Simulation summary

Formula; Symmetry; Case; Method; Remark; Result
CaLi₂As₂; P3̄m1; -; PBEsol; -; lowest optical phonon frequency at Γ (imaginary shown as negative) 101.2 1/cm
Mg3ZnCd; Imm2; -; HSEsol; -; N(E) within ~0.2 eV of EF 0.261 states/eV per atom
T-YNbO₄; -; -; LAK; doubtful: it includes the strain energy of another functional's geometry; formation energy from the elements -3.46 eV per atom
V₄FeMo₃; Fmmm; -; SevenNet-0 (machine-learned potential); -; volume per atom 14.2 Å³/atom
ordered Y₂Se₀.₅S₂.₅; P1̄; -; r²SCAN; -; ε(0) 15.3
ordered Mg₀.₅Zn₀.₅Se; P4̄m2; +2.25% biaxial strain in the (001) plane; DD-RSH-CAM; -; calculated electronic band gap 3.22 eV
MgSeO4; I-4; -; HSE06; -; calculated lowest direct band-gap energy E_dir 6.212 eV
MgLu₂SnO₆; R3̄; on the lattice of MgLa2SnO6; r²SCAN; -; "lowest optical phonon frequency at Γ (imaginary shown as negative) 116.5 1/cm; average electronic part of the relative permittivity 3.815; zero-frequency electronic refractive index (directional average) 1.953; optical anisotropy Δn (ne − no) -0.035"
Ca₄HgO₅; I4/m; -; SevenNet-0 (machine-learned potential); -; formation energy from the elements -2.45 eV per atom
SrCuTeF; P4/nmm; +1.2% uniaxial strain along [100]; LDA; -; volume per atom 19.2 Å³/atom
Sr2LaTaO6; C2/m; -; HSE06; -; "theoretical density 6.480 g/cm³; avg. NN distance rNN 2.138 Å; length of lattice vector a 10.20 Å; b-axis lattice constant 5.977 Å; c 6.001 Å; conventional unit-cell parameter β 124.1 °"
Cu2CaCl4; P-42m; -; r²SCAN; -; ε(0) 6.5